Computed values

niobium pentoxide in P2/m, no. 10 was studied in DFT-PBE, where its ΔEf equals -2.6 eV per atom. Experiment gives it a formation enthalpy of -454 kcal/mol (high-temperature form, 298 K).
Within rSCAN, a 2D slab of VReS2Se2 (remark: doubtful) is found to have a valence band maximum below the vacuum level of 6.0 eV.
A 2D slab of germanium phosphide (ε_biax = +1% in plane) was studied in PBE0@PBE, where its electron affinity χ equals 3.4 eV.
MgAlPO5 in P2_1/c, no. 14 was studied in DFT-PBE, where its calculated minimum direct band gap equals 5.255 eV.